{"formula": "monoclinic ordered InTe0.5Se0.5", "sg": "Cm", "case": "under +3.38% shear between [001] and [010]", "xc": "PBE0@PBE", "calculated smallest direct gap [eV]": 1.437}
{"formula": "Cd6S2Se3Te", "sg": "P31m", "xc": "PBEsol", "volume per atom [A^3/atom]": 27.9}
{"formula": "tetragonal Ni2NCl", "sg": "P-4m2", "xc": "PBEsol", "Debye temperature from elastic constants [K]": 319.1}
{"formula": "hexagonal CaBe3O4", "sg": "P-62c", "xc": "r²SCAN", "volume per atom [A^3/atom]": 9.7}
{"formula": "monoclinic Li3Sn2Bi2", "sg": "C2/m", "xc": "vdW-DF", "DOS near EF (about ±0.2 eV) [states/eV per atom]": 0.408}
{"formula": "tetragonal ordered Ti0.5Zr0.5N", "sg": "P4/mmm", "case": "P = 2 GPa", "xc": "PBE", "volumetric strain [%]": -0.768}
{"formula": "15R-zinc(II) sulfide", "sg": "R3m", "case": "-1% (0001) biaxial strain", "xc": "PBE", "CBM effective mass [m0]": 0.17, "experimental value": "unstrained ZnS (phase not stated): electron mass 0.28 m_e (at Γ)"}
{"formula": "TaWMoS6", "case": "two-dimensional (2D) nanosheet, both in-plane lattice constants changed by -1.2%", "xc": "PET-OMAD-S (machine-learned potential)", "min. optical phonon freq. at Γ (imag. as negative) [cm⁻¹]": 92.48}